| Formula | Space group | Functional | Remark | Energy of mixing from Li2CdPd and Li2CdSn in the Fm-3m structure [meV/atom] |
|---|---|---|---|---|
| Li4Cd2SnPd | P4/mmm, No. 123 | LAK | doubtful: it includes the strain energy of another functional's geometry | 21.09 |